Compound  System  Method  Remark  Surface-normal component of the infrared intensity per cell [km/mol]
α-cristobalite SiO₂(101) slab bearing 4.9 single silanols (≡Si-OH) per square nanometer of surface  band of the bend of OH bonded to Si (mixed with the Si-O stretch of OH bonded to Si; motion of the slab's own bonds; the 3rd highest in wavenumber of 3 such; one mode per cell) at the reacting site before the step Mg-O-H* + HfCl4 → Mg-O-HfCl3* + HCl (earlier: MgCp2 binds at O-H and loses Cp as CpH, then H2O replaces the grafted group's Cp with OH, releasing CpH), 1.6 nm² cell  DFT-PBEsol  not checked against measurements; other bonds also changed, which the equation doesn't show  8.9